DFT results

With r2SCAN meta-GGA, we obtain for Sr_Ba in Ba3Mg4Zn4 in I-42m (1 in 9) a substitution energy of 0.04 eV. With HSE06+D3(BJ), we obtain for Bi_Te (site 3 of 3) in In4Ga2Te3Se3 in P3m1 (1 in 9) a theoretical widest gap near the Fermi level of 0.314 eV and a theoretical gap between filled and empty levels of 0.000 eV. With HSE06 hybrid DFT, we obtain for CaIr2Zn4 (101) in I4/mmm (4.1 Å film) a theoretical band gap of 0.00 eV. With TM, we obtain for CaPt2GaSi (100) in P4/nmm (8.3 Å film) a density of states within about 0.2 eV of the Fermi level of 0.511 states/eV per atom. With BLYP, we obtain for the (110) surface of Co3Pt2Al in P4/mmm (7.6 Å film) a net moment of 0.87 μB/atom. Calculations on H_i⁰ in ordered BaSe0.25Te0.75 in Cmmm (32-atom cell, from the pure elements) with r2SCAN meta-GGA (remark: doubtful) yield a defect formation energy of 1.77 eV. Calculations on Pd_i⁰ in Hf2PdNi3Al2 in P3m1 (32-atom cell) with DFT (PBEsol) yield a density of states within about 0.4 eV of the Fermi level of 0.559 states/eV per atom. Calculations on a neutral Sr vacancy in SrTa3O6 in R3m (50-atom cell) with r2SCAN+SOC yield a density of states within about 0.4 eV of the Fermi level of 0.384 states/eV per atom. With r2SCAN+rVV10, we obtain for Ti4AlCNO in Imm2 a density of states within about 0.4 eV of the Fermi level of 0.300 states/eV per atom. Calculations on YRuSb2 (101) in P4/nmm (11.8 Å film) with r2SCAN+SOC yield a density of states within about 0.2 eV of the Fermi level of 0.379 states/eV per atom. With HSE06 hybrid DFT, we obtain for Si_B in Eu3B2O6 in R-3c (1 in 8) a theoretical widest gap near the Fermi level of 2.237 eV, a theoretical gap between filled and empty levels of 0.136 eV, a net spin moment of the cell of 83 μB and a largest spin moment on one atom of 6.818 μB. Calculations on V_Zn⁰ in SrZnBiSb in C2/m (32-atom cell, from the pure elements) with SOGGA (remark: doubtful: it includes the strain energy of another functional's geometry) yield a defect formation energy of 0.44 eV. Calculations on In6AlP5Sb2 in R3m with MACE-MPA-0 (machine-learned potential) yield an energy of formation of -0.17 eV/atom. Calculations on N_C⁰ (next to 2 Hf and 4 Ta) in Hf2Ta2C3N in Pmmm (32-atom cell) with r2SCAN meta-GGA yield a density of states within about 0.4 eV of the Fermi level of 0.241 states/eV per atom. Calculations on a neutral Al vacancy (5-fold site) in LaAl4 in I4/mmm (25-atom cell, La-rich) with DFT-LDA (remark: doubtful: it includes the strain energy of another functional's geometry) yield a defect formation energy of 0.13 eV. Calculations on V_Ag⁰ in Co6AgCu in C2/m (32-atom cell) with vdW-DF-C09 yield a density of states within about 0.4 eV of the Fermi level of 1.231 states/eV per atom, a spin polarisation near the Fermi level of -71.25 %, a net spin moment of the cell of 39.89 μB and a largest spin moment on one atom of 1.680 μB. With HSE06 hybrid DFT, we obtain for Ta_Zr⁰ in Hf3Zr3TaN8 in R-3m (30-atom cell, from the pure elements) (remark: doubtful: it includes the strain energy of another functional's geometry) a defect formation energy of 1.90 eV. With r2SCAN meta-GGA, we obtain for dipotassium peroxide (110) in Cmce (4.8 Å film) a surface energy of 0.39 J/m2. Calculations on CaAg5 in F-43m with DFT (PBEsol) yield a density of states within about 0.4 eV of the Fermi level of 0.395 states/eV per atom. Calculations on ordered Hf1.5Zr0.5BiAs in P3m1 with HSE06 hybrid DFT yield a theoretical band gap of 0.00 eV. Calculations on Hf6CoIn2 in P-62m with DFT (PBEsol) yield a volume of 20.1 Å³/atom. Calculations on Sn_Bi in Pd3Bi2S2 in I2_13 (1 in 8) with r2SCAN meta-GGA yield a lattice constant a of 8.369 Å, a mean distance from the doped site to its 3 nearest neighbours of 2.713 Å and a change in volume per atom of -0.761 %. Calculations on Ti substituting for Ta in TaMn2Ga in Fm-3m (1 in 8) with r2SCAN meta-GGA (remark: doubtful) yield a substitution energy of -0.55 eV. Calculations on Bi_Pt in pyrite-type platinum dinitride (1 in 8) with r2SCAN meta-GGA (remark: doubtful: the moment doesn't fit the electron count, so bands are partly filled on this k-mesh) yield a net spin moment of the cell of 0.812 μB and a largest spin moment on one atom of 0.067 μB. Calculations on the (110) surface of La2Se3 in P21/m (11.3 Å film) with DFT (PBEsol) yield an electron affinity of 4.30 eV. Calculations on Ru2PtNi (11-20) in R3m (8.0 Å film) with DFT (PBEsol) yield a density of states within about 0.2 eV of the Fermi level of 1.467 states/eV per atom. Calculations on V_N⁰ (site 4 of 6) in TaW2N3 in P3m1 (48-atom cell, from the pure elements) with OFR2 (remark: doubtful: it includes the strain energy of another functional's geometry) yield a defect formation energy of 1.97 eV. With DFT (PBEsol), we obtain for CaIr4Si2 (001) in P4_2/mnm (5.7 Å film) a density of states within about 0.2 eV of the Fermi level of 0.806 states/eV per atom. With r2SCAN meta-GGA, we obtain for Y_Sc in ScRhIn5 in P4/mmm (1 in 4) a lattice constant a of 4.584 Å, a lattice constant c of 7.345 Å, a mean distance from the doped site to its 12 nearest neighbours of 3.220 Å and a change in volume per atom of 1.210 %. Calculations on V_U⁰ in UCu5 in F-43m (24-atom cell, U-rich) with r2SCAN meta-GGA (remark: doubtful) yield a defect formation energy of -0.92 eV. With DFT (PBEsol), we obtain for Ru3PtZn in C2/c a theoretical band gap of 0.00 eV. With r2SCAN+rVV10, we obtain for Ti3In (001) in Pmmn (10.5 Å film) a density of states within about 0.2 eV of the Fermi level of 1.023 states/eV per atom.